We ran r²SCAN+rVV10 on a neutral Cd atom on Ga's site in bare GaAs (001) slab with a c(4×4)β surface reconstruction (1.28 nm² cell) (remark: this method missed its lab check; may include the trapping of the dopant's carrier) and found that its segregation energy from the ninth atomic layer to the third atomic layer (negative if favourable) is -0.46 eV, its segregation energy from the ninth atomic layer to the fifth atomic layer (negative if favourable) is -0.08 eV and its segregation energy from the ninth atomic layer to the seventh atomic layer (negative if favourable) is -0.05 eV.